Calculated properties

orthorhombic Ta3Mn3Ir3AlTl2 (#44) was studied in r2SCAN, where its density ρ equals 15.61 g cm⁻³, its mean NN distance equals 2.634 angstrom, its cell length a equals 4.405 angstrom, its unit-cell parameter b equals 13.24 angstrom, its length of lattice vector c equals 6.275 angstrom and its average bond length from Al to its 8 closest atoms equals 2.619 angstrom.
orthorhombic Ti2W2Co2CuPt (#69) was studied in r2SCAN, where its density ρ equals 12.79 g cm⁻³, its mean NN distance equals 2.629 angstrom, its cell length a equals 7.211 angstrom, its unit-cell parameter b equals 7.657 angstrom, its length of lattice vector c equals 7.902 angstrom and its average bond length from Pt to its 12 closest atoms equals 2.685 angstrom.
Within r2SCAN, orthorhombic Al5N2P3 (#44) is found to have a density ρ of 2.695 g cm⁻³, a mean NN distance of 2.056 angstrom, a cell length a of 3.543 angstrom, a unit-cell parameter b of 17.83 angstrom, a length of lattice vector c of 4.990 angstrom and an average distance from the P site to its 4 nearest neighbors of 2.329 angstrom.
Within HSE06, orthorhombic BaCaPt2O6 (#38) is found to have a density ρ of 8.833 g cm⁻³, a mean NN distance of 2.109 angstrom, a cell length a of 7.582 angstrom, a unit-cell parameter b of 3.185 angstrom, a length of lattice vector c of 10.33 angstrom and an average bond length from Ca to its 8 closest atoms of 2.493 angstrom.